Computed values

Within harmonic transition-state theory on optB88-vdW//rev-vdW-DF2, the reaction IrF* + H* → Ir* + HF* on Ir(111) (remark: the same calculation in rev-vdW-DF2 missed its lab check on barriers; the saddle is only one stage's, and another may be higher; DFT didn't follow the whole path) is found to have a log10 of the forward rate constant in site⁻¹ s⁻¹ at 200 °C and unit coverages of -2.6, a log10 of the forward rate constant in site⁻¹ s⁻¹ at 300 °C and unit coverages of 0.1, a log10 of the forward rate constant in site⁻¹ s⁻¹ at 400 °C and unit coverages of 2.0 and a 300 °C reverse rate constant per site at unit coverages, log10(k/s⁻¹) of 11.6.
Within harmonic transition-state theory on optB88-vdW//rev-vdW-DF2, breakdown of CH3C(C)C(C)(CH3)O already adsorbed on ruthenium (0001) into CH3C(C)C(CH3)O* and adsorbed C (remark: the same calculation in rev-vdW-DF2 missed its lab check on barriers) is found to have a log10 of the forward rate constant in s⁻¹ at 200 °C of 6.1, a log10 of the forward rate constant in s⁻¹ at 300 °C of 7.4, a log10 of the forward rate constant in s⁻¹ at 400 °C of 8.4 and a 300 °C reverse rate constant per site at unit coverages, log10(k/s⁻¹) of 0.8.
the surface reaction Al(C2H5)3(ads) + IrF6(ads) → Al(C2H5)3F(ads) + IrF5(ads) on Al/Ir-terminated IrAl(110) was studied in harmonic transition-state theory on RPBE//rev-vdW-DF2 (remark: a bond is so stretched that an adsorbate may be little more than its pieces; the surface itself rearranges; the barrier may be far too high, as the path may not begin at the reactant's lowest pose; only an estimate, as no saddle converged), where its log10 of the forward rate constant in site⁻¹ s⁻¹ at 200 °C and unit coverages equals 4.9, its log10 of the forward rate constant in site⁻¹ s⁻¹ at 300 °C and unit coverages equals 6.1 and its log10 of the forward rate constant in site⁻¹ s⁻¹ at 400 °C and unit coverages equals 6.9.
Within harmonic transition-state theory on optB88-vdW//rev-vdW-DF2, *SiClI → *SiI + *Cl on C54-TiSi2(111) (Si-terminated) (remark: the same calculation in rev-vdW-DF2 missed its lab check on barriers; no saddle was found on the path) is found to have a log10 of the forward rate constant in s⁻¹ at 200 °C of 7.3, a log10 of the forward rate constant in s⁻¹ at 300 °C of 8.4, a log10 of the forward rate constant in s⁻¹ at 400 °C of 9.2 and a 300 °C reverse rate constant per site at unit coverages, log10(k/s⁻¹) of 10.1.
acetylacetone dissociation (Hacac* → acac* + H*) on Mo(111) (Hacac: acetylacetone (enol), acac: acetylacetonate) was studied in harmonic transition-state theory on rev-vdW-DF2 (remark: this method missed its lab check on barriers), where its log10 of the forward rate constant in s⁻¹ at 200 °C equals 9.8, its log10 of the forward rate constant in s⁻¹ at 300 °C equals 10.5, its log10 of the forward rate constant in s⁻¹ at 400 °C equals 10.9, its 300 °C reverse rate constant per site at unit coverages, log10(k/s⁻¹) equals -0.3 and its log10 of the reactive uptake coefficient per gas-surface collision at T = 300 °C equals 0.0.
the elementary step CH2NCH2* + * → CH2NCH* + H* on tetragonal MoSi2(112) with Si termination was studied in harmonic transition-state theory on RPBE//rev-vdW-DF2, where its log10 of the forward rate constant in s⁻¹ at 200 °C equals 1.0, its log10 of the forward rate constant in s⁻¹ at 300 °C equals 3.1, its log10 of the forward rate constant in s⁻¹ at 400 °C equals 4.6 and its 300 °C reverse rate constant per site at unit coverages, log10(k/s⁻¹) equals 4.9.
Within harmonic transition-state theory on rev-vdW-DF2, the reaction Rh(acac)3* → Rh(CH3C(O)CHC(CH2)O)(acac)2* + H* on Rh(111) precovered with 23.5 B per nm² (1.57 nm² cell, acac: acetylacetonate) (remark: this method missed its lab check on clean surfaces' barriers; the surface itself rearranges; the layer has a lower arrangement that the search missed; the search may have missed a lower arrangement of the layer) is found to have a log10 of the forward rate constant in s⁻¹ at 200 °C of 4.3, a log10 of the forward rate constant in s⁻¹ at 300 °C of 5.7 and a log10 of the forward rate constant in s⁻¹ at 400 °C of 6.7.
HF_ads → F_ads + H_ads on Ti5Si3(0001), Si/Ti-terminated was studied in harmonic transition-state theory on r2SCAN+rVV10//rev-vdW-DF2 (remark: the same calculation in rev-vdW-DF2 missed its lab check on barriers; run without spin, with rev-vdW-DF2's change with spin added; the program warned about an electronic state), where its log10 of the forward rate constant in s⁻¹ at 200 °C equals 13.0, its log10 of the forward rate constant in s⁻¹ at 300 °C equals 13.1, its log10 of the forward rate constant in s⁻¹ at 400 °C equals 13.0, its 300 °C reverse rate constant per site at unit coverages, log10(k/s⁻¹) equals -17.7 and its log10 of the reactive uptake coefficient per gas-surface collision at T = 300 °C equals 0.0.
BHOC(CH3)(CHC(CH3)(O))* → acac* + BH* on Cu(111) (acac: acetylacetonate) was studied in harmonic transition-state theory on rev-vdW-DF2 (remark: this method missed its lab check on barriers), where its log10 of the forward rate constant in s⁻¹ at 200 °C equals 1.3, its log10 of the forward rate constant in s⁻¹ at 300 °C equals 3.4, its log10 of the forward rate constant in s⁻¹ at 400 °C equals 4.8 and its 300 °C reverse rate constant per site at unit coverages, log10(k/s⁻¹) equals 9.9.
Within harmonic transition-state theory on rev-vdW-DF2, the Cp_ad → CHCHCHCHCH_ad reaction on the (111) face of Ni (remark: this method missed its lab check on barriers) is found to have a log10 of the forward rate constant in s⁻¹ at 200 °C of 3.7, a log10 of the forward rate constant in s⁻¹ at 300 °C of 5.2, a log10 of the forward rate constant in s⁻¹ at 400 °C of 6.3 and a log10 kb(300 °C) in s⁻¹, backward reaction of 9.3.
the reaction cyclo[CH(Si)CHCHCHCH]* → (Cp)* + Si* on Si-terminated MnP-type RhSi(011) (axes b < a < c) was studied in harmonic transition-state theory on rev-vdW-DF2 (remark: this method missed its lab check on barriers), where its log10 of the forward rate constant in s⁻¹ at 200 °C equals 9.9, its log10 of the forward rate constant in s⁻¹ at 300 °C equals 10.5, its log10 of the forward rate constant in s⁻¹ at 400 °C equals 11.0 and its 300 °C reverse rate constant per site at unit coverages, log10(k/s⁻¹) equals 9.0.
Within harmonic transition-state theory on rev-vdW-DF2, the reaction SiF2N(CH3)2* → N(CH3)2* + SiF2* on Si-terminated Mo3Si(110) (remark: this method missed its lab check on barriers) is found to have a log10 of the forward rate constant in s⁻¹ at 200 °C of 4.4, a log10 of the forward rate constant in s⁻¹ at 300 °C of 6.0, a log10 of the forward rate constant in s⁻¹ at 400 °C of 7.2 and a 300 °C reverse rate constant per site at unit coverages, log10(k/s⁻¹) of 10.8.
the reaction CH2C* → CHC* + H* on Si-terminated IrSi(011) (axes b < a < c) was studied in harmonic transition-state theory on RPBE//rev-vdW-DF2, where its log10 of the forward rate constant in s⁻¹ at 200 °C equals 1.1, its log10 of the forward rate constant in s⁻¹ at 300 °C equals 3.2, its log10 of the forward rate constant in s⁻¹ at 400 °C equals 4.7 and its 300 °C reverse rate constant per site at unit coverages, log10(k/s⁻¹) equals 7.0.
Within harmonic transition-state theory on RPBE//rev-vdW-DF2, N(CH3)2* dissociation to CH3NCH2* + H* on the Al3Sc(111) surface exposing both Al and Sc is found to have a log10 of the forward rate constant in s⁻¹ at 200 °C of 4.6, a log10 of the forward rate constant in s⁻¹ at 300 °C of 6.0, a log10 of the forward rate constant in s⁻¹ at 400 °C of 7.1 and a 300 °C reverse rate constant per site at unit coverages, log10(k/s⁻¹) of 3.1.